First-principles data

Ca8In2Al (Immm, #71); r2SCAN meta-GGA; modulus of the aluminum nuclear quadrupole coupling e²Qq/h 4.22 MHz; highest nuclear quadrupole resonance frequency of aluminum 1.17 MHz
RbKNbBr6 (P-31c, #163); r2SCAN+rVV10; modulus of the potassium nuclear quadrupole coupling e²Qq/h 1.34 MHz; highest nuclear quadrupole resonance frequency of potassium 0.669 MHz; Vzz at the Nb nucleus 14.1 ×10²¹ V/m²; Nb quadrupolar asymmetry parameter ηQ 0.02; modulus of the niobium nuclear quadrupole coupling e²Qq/h 109 MHz; highest nuclear quadrupole resonance frequency of niobium 18.1 MHz
Sc2Rh5InB2 (P4/mbm, #127); r2SCAN meta-GGA; modulus of the indium nuclear quadrupole coupling e²Qq/h 151 MHz; highest nuclear quadrupole resonance frequency of indium 25.2 MHz; Vzz at the B nucleus -0.43 ×10²¹ V/m²; B quadrupolar asymmetry parameter ηQ 0.94; modulus of the boron nuclear quadrupole coupling e²Qq/h 0.423 MHz; highest nuclear quadrupole resonance frequency of boron 0.240 MHz
SrCaZnSbAs (Cmc21, #36); r2SCAN+rVV10; modulus of the arsenic nuclear quadrupole coupling e²Qq/h 86.7 MHz; highest nuclear quadrupole resonance frequency of arsenic 45.8 MHz
Ba4Mn2O7 (Cmce); r2SCAN+U; modulus of the manganese nuclear quadrupole coupling e²Qq/h 21.0 MHz; highest nuclear quadrupole resonance frequency of manganese 5.61 MHz
C12H9Br2IN2Zn (P-1, #2); r2SCAN+rVV10; modulus of the iodine nuclear quadrupole coupling e²Qq/h 1808 MHz; highest nuclear quadrupole resonance frequency of iodine 541 MHz
KScS4 (P4/nbm); r2SCAN meta-GGA; modulus of the scandium nuclear quadrupole coupling e²Qq/h 6.39 MHz; highest nuclear quadrupole resonance frequency of scandium 1.37 MHz; Vzz at the S nucleus 24.8 ×10²¹ V/m²; S quadrupolar asymmetry parameter ηQ 0.12; modulus of the sulfur nuclear quadrupole coupling e²Qq/h 41.6 MHz; highest nuclear quadrupole resonance frequency of sulfur 20.9 MHz
GeAs (R-3m); r2SCAN+rVV10; modulus of the arsenic nuclear quadrupole coupling e²Qq/h 76.7 MHz; highest nuclear quadrupole resonance frequency of arsenic 38.4 MHz
ZrPt9Al2 (P4/mmm); r2SCAN meta-GGA; modulus of the aluminum nuclear quadrupole coupling e²Qq/h 0.145 MHz; highest nuclear quadrupole resonance frequency of aluminum 0.044 MHz
ZnGaAlS4 (I-4, #82); r2SCAN meta-GGA; modulus of the gallium nuclear quadrupole coupling e²Qq/h 2.66 MHz; highest nuclear quadrupole resonance frequency of gallium 1.33 MHz; Vzz at the Al nucleus 0.037 ×10²¹ V/m²; Al quadrupolar asymmetry parameter ηQ 0.00; modulus of the aluminum nuclear quadrupole coupling e²Qq/h 0.129 MHz; highest nuclear quadrupole resonance frequency of aluminum 0.039 MHz
La2Pd4CuSn3 (P-4m2, #115); r2SCAN meta-GGA; modulus of the copper nuclear quadrupole coupling e²Qq/h 20.2 MHz; highest nuclear quadrupole resonance frequency of copper 10.1 MHz
Ca2FeZnN (P4/mmm, #123); r2SCAN meta-GGA; modulus of the nitrogen nuclear quadrupole coupling e²Qq/h 0.518 MHz; highest nuclear quadrupole resonance frequency of nitrogen 0.388 MHz
Zr6ZnGa2 (P-62m, #189); r2SCAN meta-GGA; modulus of the gallium nuclear quadrupole coupling e²Qq/h 28.4 MHz; highest nuclear quadrupole resonance frequency of gallium 14.2 MHz
Sr2Cu2Sn (Immm, #71); r2SCAN meta-GGA; modulus of the copper nuclear quadrupole coupling e²Qq/h 42.7 MHz; highest nuclear quadrupole resonance frequency of copper 21.3 MHz; Vzz at the Sn nucleus 2.28 ×10²¹ V/m²; Sn quadrupolar asymmetry parameter ηQ 0.31
RbHI3 (C2/m, #12); r2SCAN+rVV10; modulus of the hydrogen nuclear quadrupole coupling e²Qq/h 0.066 MHz; highest nuclear quadrupole resonance frequency of hydrogen 0.050 MHz
AgRhS2 (P63/mmc); r2SCAN meta-GGA; modulus of the sulfur nuclear quadrupole coupling e²Qq/h 3.15 MHz; highest nuclear quadrupole resonance frequency of sulfur 1.57 MHz